First-principles data

Task: estimate the r2SCAN result for LaIr2Sn4 [Pnma].
Answer: electrons per atom (filled shells, Sn 5s) 1.4, band centre from the Fermi level (filled shells, Sn 5s) -7.82 eV, electrons per atom (filled shells, Sn 5p) 2.5 and band centre from the Fermi level (filled shells, Sn 5p) -3.58 eV

Task: estimate the r2SCAN result for PrCuGe2 [Cmcm].
Answer: electrons per atom (filled shells, Pr 5d) 2.3, band centre from the Fermi level (filled shells, Pr 5d) -2.74 eV, electrons per atom (filled shells, Cu 3d) 9.7, band centre from the Fermi level (filled shells, Cu 3d) -3.85 eV, electrons per atom (filled shells, Ge 4s) 1.4 and band centre from the Fermi level (filled shells, Ge 4s) -8.99 eV

Task: estimate the r2SCAN+U result for CeAc2CoO6 [P21/c].
Answer: electrons per atom (filled shells, Ac 6d) 1.1, band centre from the valence band top (filled shells, Ac 6d) -2.88 eV, electrons per atom (filled shells, Ac 5f) 0.4, band centre from the valence band top (filled shells, Ac 5f) -2.37 eV, electrons per atom (filled shells, O 2p) 4.8 and band centre from the valence band top (filled shells, O 2p) -2.39 eV

Task: estimate the r2SCAN result for NiPd4AlP [P4/mmm].
Answer: electrons per atom (filled shells, Ni 3d) 8.9, band centre from the Fermi level (filled shells, Ni 3d) -1.29 eV, electrons per atom (filled shells, Pd 4d) 9.2, band centre from the Fermi level (filled shells, Pd 4d) -3.71 eV, electrons per atom (filled shells, Al 3p) 2.1 and band centre from the Fermi level (filled shells, Al 3p) -4.10 eV

Q: What does r2SCAN+U give for Ba10MgMn6O24F2 [P1]?
A: The electrons per atom (filled shells, Ba 5p) is 5.9, the band centre from the valence band top (filled shells, Ba 5p) is -11.75 eV, the electrons per atom (filled shells, Mn 3d) is 4.8, the band centre from the valence band top (filled shells, Mn 3d) is -4.59 eV, the electrons per atom (filled shells, O 2p) is 5.1 and the band centre from the valence band top (filled shells, O 2p) is -3.30 eV.

Task: estimate the r2SCAN+rVV10 result for K2PbHgBr6 [R3].
Answer: electrons per atom (filled shells, K 3p) 6.0, band centre from the valence band top (filled shells, K 3p) -12.56 eV, electrons per atom (filled shells, Pb 6s) 2.0, band centre from the valence band top (filled shells, Pb 6s) -6.65 eV, electrons per atom (filled shells, Pb 6p) 1.4 and electrons per atom (filled shells, Hg 5d) 10

Task: estimate the r2SCAN+rVV10 result for CsAuSe2 [Cmcm].
Answer: electrons per atom (filled shells, Cs 5p) 6.0, band centre from the valence band top (filled shells, Cs 5p) -8.13 eV, electrons per atom (filled shells, Au 5d) 9.2, band centre from the valence band top (filled shells, Au 5d) -4.29 eV, electrons per atom (filled shells, Se 4p) 4.7 and band centre from the valence band top (filled shells, Se 4p) -1.94 eV

Q: What does r2SCAN give for TaVWMo3 [P21/m]?
A: The electrons per atom (filled shells, Ta 5d) is 4.0, the band centre from the Fermi level (filled shells, Ta 5d) is -2.18 eV, the electrons per atom (filled shells, V 3d) is 3.8, the band centre from the Fermi level (filled shells, V 3d) is -1.59 eV, the electrons per atom (filled shells, W 5d) is 4.9 and the band centre from the Fermi level (filled shells, W 5d) is -2.73 eV.

Task: estimate the r2SCAN+rVV10 result for BaGa2I8 [C2/m].
Answer: electrons per atom (filled shells, Ba 5p) 6.0, band centre from the valence band top (filled shells, Ba 5p) -12.76 eV, electrons per atom (filled shells, Ga 4s) 1.1, band centre from the valence band top (filled shells, Ga 4s) -6.80 eV, electrons per atom (filled shells, Ga 4p) 1.8 and electrons per atom (filled shells, I 5p) 5.3

Q: What does r2SCAN give for CoNi3Ir2 [Fddd]?
A: The electrons per atom (filled shells, Co 3d) is 7.7, the band centre from the Fermi level (filled shells, Co 3d) is -2.80 eV, the electrons per atom (filled shells, Ni 3d) is 8.7, the band centre from the Fermi level (filled shells, Ni 3d) is -2.28 eV, the electrons per atom (filled shells, Ir 5d) is 8.0 and the band centre from the Fermi level (filled shells, Ir 5d) is -3.64 eV.

Task: estimate the r2SCAN result for Ca4PtZn [C2/c].
Answer: electrons per atom (filled shells, Pt 5d) 9.5, band centre from the Fermi level (filled shells, Pt 5d) -3.22 eV, electrons per atom (filled shells, Zn 3d) 10 and band centre from the Fermi level (filled shells, Zn 3d) -7.28 eV

Q: What does r2SCAN give for La3In3Al [C2/m]?
A: The electrons per atom (filled shells, In 5p) is 2.2, the band centre from the Fermi level (filled shells, In 5p) is -1.67 eV, the electrons per atom (filled shells, Al 3p) is 2.1 and the band centre from the Fermi level (filled shells, Al 3p) is -2.46 eV.

Q: What does r2SCAN give for Ba2ZnIn3Sn4 [P-4m2]?
A: The electrons per atom (filled shells, Ba 5p) is 6.0, the band centre from the Fermi level (filled shells, Ba 5p) is -14.65 eV, the electrons per atom (filled shells, Zn 3d) is 10, the band centre from the Fermi level (filled shells, Zn 3d) is -7.51 eV, the electrons per atom (filled shells, In 5s) is 1.2 and the band centre from the Fermi level (filled shells, In 5s) is -6.13 eV.

Task: estimate the r2SCAN result for BaCu2CoSe4 [Ama2].
Answer: electrons per atom (filled shells, Se 4p) 4.9 and band centre from the Fermi level (filled shells, Se 4p) -2.87 eV

Q: What does r2SCAN give for BiSF [P63mc]?
A: The electrons per atom (filled shells, F 2p) is 5.6 and the band centre from the valence band top (filled shells, F 2p) is -4.40 eV.

Task: estimate the r2SCAN result for Sc5Zr3 [Cmmm].
Answer: electrons per atom (filled shells, Sc 3d) 1.8, band centre from the Fermi level (filled shells, Sc 3d) -0.95 eV, electrons per atom (filled shells, Zr 4d) 3.3 and band centre from the Fermi level (filled shells, Zr 4d) -1.04 eV

Q: What does r2SCAN give for LaC2BrO6 [C2/c]?
A: The electrons per atom (filled shells, La 5d) is 1.0, the band centre from the valence band top (filled shells, La 5d) is -3.87 eV, the electrons per atom (filled shells, La 4f) is 0.2, the band centre from the valence band top (filled shells, La 4f) is -2.41 eV, the electrons per atom (filled shells, C 2p) is 1.4 and the band centre from the valence band top (filled shells, C 2p) is -5.73 eV.

Q: What does r2SCAN give for La6In2Ge [P-62m]?
A: The electrons per atom (filled shells, In 5p) is 2.2, the band centre from the Fermi level (filled shells, In 5p) is -1.03 eV, the electrons per atom (filled shells, Ge 4s) is 1.4, the band centre from the Fermi level (filled shells, Ge 4s) is -7.97 eV, the electrons per atom (filled shells, Ge 4p) is 2.9 and the band centre from the Fermi level (filled shells, Ge 4p) is -1.87 eV.

Task: estimate the r2SCAN result for Pd8AgAs2 [C2/m].
Answer: electrons per atom (filled shells, As 4p) 3.3 and band centre from the Fermi level (filled shells, As 4p) -5.18 eV

Q: What does r2SCAN+rVV10 give for C21H15FO2S [P21]?
A: The electrons per atom (filled shells, S 3p) is 2.8, the band centre from the valence band top (filled shells, S 3p) is -5.12 eV, the electrons per atom (filled shells, F 2p) is 5.3 and the band centre from the valence band top (filled shells, F 2p) is -6.41 eV.

Q: What does r2SCAN give for CrCo5P [P4/mmm]?
A: The electrons per atom (filled shells, Cr 3d) is 5.0, the band centre from the Fermi level (filled shells, Cr 3d) is -2.84 eV, the electrons per atom (filled shells, Co 3d) is 7.9, the band centre from the Fermi level (filled shells, Co 3d) is -2.33 eV, the electrons per atom (filled shells, P 3p) is 3.8 and the band centre from the Fermi level (filled shells, P 3p) is -5.82 eV.

Q: What does r2SCAN+rVV10 give for C26H29HgNO3 [P1]?
A: The electrons per atom (filled shells, C 2p) is 2.8, the band centre from the valence band top (filled shells, C 2p) is -5.27 eV, the electrons per atom (filled shells, O 2p) is 4.2 and the band centre from the valence band top (filled shells, O 2p) is -4.80 eV.

Task: estimate the r2SCAN result for KZrSnF7 [Pmna].
Answer: electrons per atom (filled shells, K 3p) 6.0, band centre from the valence band top (filled shells, K 3p) -11.84 eV, electrons per atom (filled shells, Zr 4d) 1.5, band centre from the valence band top (filled shells, Zr 4d) -5.33 eV, electrons per atom (filled shells, Sn 5s) 1.7 and band centre from the valence band top (filled shells, Sn 5s) -3.12 eV

Q: What does r2SCAN give for Li2PaUO6 [R-3]?
A: The electrons per atom (filled shells, Pa 6d) is 1.6, the band centre from the valence band top (filled shells, Pa 6d) is -4.70 eV, the electrons per atom (filled shells, Pa 5f) is 1.5, the band centre from the valence band top (filled shells, Pa 5f) is -3.42 eV, the electrons per atom (filled shells, U 6d) is 1.6 and the band centre from the valence band top (filled shells, U 6d) is -4.73 eV.